DFT results

1. LiCa2Mg2B3N6 (space group Fmmm, no. 69): DFT-PBEsol (remark: doubtful: the cell and its end members may not have kept one structure) mixing energy relative to LiCa4B3N6 and LiMg4B3N6 in the Im-3m structure -16.00 meV per atom